Calculated properties

In experiments on CoSi (P213), the formation enthalpy is -100.42 kJ/mol. According to the RPA on formation and cohesion (on r²SCAN's orbitals), B20 cobalt monosilicide (remark: from ferromagnetic hcp Co) has a RPA formation energy of -0.469 eV per atom.
According to LAK, beta-magnesium silicide has a net magnetic moment μ of 0.00 μB/atom.
At the r2SCAN level, KLiS (P4/nmm) shows a heat of formation of -1.43 eV per atom.
According to r2SCAN, the chalcopyrite MgSnP2 (110) surface has a surface energy per unit area of 0.80 J/m².